According to HSE06, the (11-20) surface of YCuS2 (space group P3m1) (7.7 Å film) has an E$_{vac}$ − E$_{VBM}$ of 5.28 eV.
According to PBEsol, the (100) surface of MgZrRh intermetallic (space group P4/nmm) (slab thickness = 13.0 Å) has an average DOS within approximately ±0.2 eV of the Fermi level of 0.667 states/eV per atom.
At the v2-sregTM level, NdTeCl (space group P4/nmm) shows a maximum local spin moment of 2.853 Bohr magnetons.
According to HSE06, the (11$\bar{2}$0) surface of chromium vanadium molybdenum nitride (CrV$_2$MoN$_4$) (space group P3m1) (slab thickness = 6.8 Å) has an average DOS within approximately ±0.2 eV of the Fermi level of 0.400 states/eV per atom.
At the MACE-MPA-0 (machine-learned potential) level, a substitutional Mg impurity at the Zn site (Mg$_{Zn}$) (next to 4 Sc, 3 Zn and 4 Zr) in Sc$_2$Zr$_3$Zn$_2$ intermetallic (space group R3m) (1 of 8 replaced) shows an energy of substitution of 0.71 eV.
According to r2SCAN, the (010) surface of MgRh$_3$In$_2$ intermetallic (space group Cmmm) (slab thickness = 6.7 Å) has a vacuum work function of 4.49 eV.
According to HSE06, CdGa$_2$GeN$_4$ (space group I$\bar{4}$2m) has a calculated energy band gap of 2.50 eV.
According to r2SCAN, KP (potassium monophosphide) (space group P2$_1$2$_1$2$_1$) has a formation energy per atom of -0.56 eV per atom.
According to mTASK, Ta$_2$CrFe intermetallic (space group Fm$\bar{3}$m) has an average DOS within approximately ±0.4 eV of the Fermi level of 0.334 states/eV per atom.
At the HSE06 level, the (010) Ag$_2$HgSiS$_3$Te surface (space group Cm) (slab thickness = 7.9 Å) shows an average distance from each atom to its closest neighbor of 2.315 Å, a film thickness (nucleus to nucleus) of 7.712 Å and a min. internuclear distance of 2.055 Å.
According to PET-OMat-S (machine-learned potential), the (001) B19 WIr surface (slab thickness = 4.8 Å) has a surface energy of 2.39 J m-2.
According to r2SCAN, Pt$_2$Cu intermetallic (space group Pnma) has a lattice constant a of 7.682 Å, a b of 2.728 Å, a lattice constant c of 8.137 Å, a mass per unit volume of 17.67 g cm⁻³, an average distance from each atom to its closest neighbor of 2.649 Å and a min. internuclear distance of 2.631 Å.
At the r2SCAN level, the (10$\bar{1}$0) surface of NbW$_2$ intermetallic (space group P$\bar{3}$m1) (slab thickness = 7.8 Å) shows a vacuum work function of 3.93 eV.
According to HSE06, a neutral Nb antisite on the Li site (Nb$_{Li}$) (site 1 of 3) in lithium niobium oxide (Li$_5$NbO$_5$) (space group C2/c) (44 atoms/cell) has a calculated maximum gap around the Fermi energy of 2.590 eV, a calculated energy gap between occupied and unoccupied states of 1.364 eV, a net μ$_{spin}$ per cell of 2 Bohr magnetons and a maximum local spin moment of 0.816 Bohr magnetons.
According to PBEsol, Sr2NiH5 (space group I4mm) has a lowest optical-branch frequency at the BZ center (negative for an imaginary mode) of 131.7 cm^-1.
At the BEEF-vdW level, a neutral Fe-on-Hf antisite in HfFe2Al (space group P4/mmm) (32-atom cell, from the pure elements) (remark: doubtful: it includes the strain energy of another functional's geometry) shows a defect formation enthalpy ΔH$_f$ of 0.84 eV.
At the r2SCAN level, the (11$\bar{2}$0) surface of IrB (iridium monoboride) (space group P$\bar{6}$m2) (slab thickness = 4.5 Å) shows an average distance from each atom to its closest neighbor of 2.085 Å, a film thickness (nucleus to nucleus) of 2.972 Å and a min. internuclear distance of 2.041 Å.
At the r2SCAN+rVV10 level, W$_2$O$_3$I$_2$Br$_2$ (space group P1) shows a ΔE$_{mix}$ vs. C2/m W$_2$O$_3$I$_4$ and C2/m W$_2$O$_3$Br$_4$ of -2.033 meV per atom.
At the mBEEF level, a substitutional Pt impurity at the Ge site (Pt$_{Ge}$) in orthorhombic copper germanate (space group Pmma) (1 of 8 replaced) (remark: not the ground state; doubtful: the moment doesn't fit the electron count, so bands are partly filled on this k-mesh) shows a net μ$_{spin}$ per cell of 4.395 Bohr magnetons and a maximum local spin moment of 0.686 Bohr magnetons.
According to HSE06, the (110) surface of MgCo$_5$Ga$_4$ intermetallic (space group P4/mmm) (slab thickness = 6.1 Å) (remark: doubtful) has a vacuum work function of 4.21 eV.
At the LDA level, Cl substituting for Se in Ga2SeS (space group R3m) (1 in 7) (remark: doubtful) shows a net μ$_{spin}$ per cell of 0.001 Bohr magnetons and a maximum local spin moment of 0.000 Bohr magnetons.
According to r2SCAN, the (010) surface of scandium manganese palladium germanide (Sc$_3$Mn$_2$PdGe$_3$) (space group Amm2) (slab thickness = 22.5 Å) (remark: not the ground state; doubtful) has a vacuum work function of 3.38 eV.
According to BEEF-vdW, a neutral Mo antisite on the W site (Mo$_{W}$) (site 3 of 3) in TaW$_6$Mo intermetallic (space group P4/mmm) (pure-element reservoirs, 32-atom supercell) (remark: doubtful: it includes the strain energy of another functional's geometry) has a defect formation enthalpy ΔH$_f$ of -0.04 eV.
According to HSE06, a neutral S antisite on the Se site (S$_{Se}$) (site 7 of 7) in Zn$_8$SSe$_7$ (space group R3m) (pure-element reservoirs, 48-atom supercell) has a defect formation enthalpy ΔH$_f$ of -0.16 eV.
According to WC, the (001) surface of La$_2$NiAgZn intermetallic (space group P2$_1$/m) (slab thickness = 13.8 Å) has a vacuum work function of 2.41 eV.
According to r2SCAN, TaNi$_3$ intermetallic (space group P6$_3$/mmc) has a formation energy per atom of -0.32 eV per atom.
At the HSE06 level, TiRuPtAl intermetallic (space group P4mm) (remark: doubtful: it includes the strain energy of another functional's geometry) shows a formation energy per atom of -1.09 eV per atom.
According to r2SCAN, the (010) surface of Ba$_3$In$_2$Bi$_4$ intermetallic (space group C2/m) (slab thickness = 4.9 Å) has a surface energy of 0.50 J m-2.
According to PBEsol, the (010) surface of vanadium gallium oxide (VGaO$_3$) (space group Cmcm) (slab thickness = 12.1 Å) (remark: not the ground state) has a surface energy of 0.93 J m-2.
At the HISS level, the (110) surface of yttrium copper oxide (Y$_3$CuO$_6$) (space group P$\bar{1}$) (slab thickness = 5.8 Å) shows a calculated direct gap E$_g$,dir of 3.224 eV.
At the r2SCAN+rVV10 level, a neutral Ta vacancy defect (Vac$_{Ta}$) in tantalum palladium selenide (Ta$_2$PdSe$_6$) (space group C2/m) (27 atoms/cell) shows an average DOS within approximately ±0.4 eV of the Fermi level of 0.232 states/eV per atom.
At the PBEsol level, Sn substituting for V in rutile VO2 (space group P42/mnm) (1 in 8) shows an energy of substitution of 2.71 eV.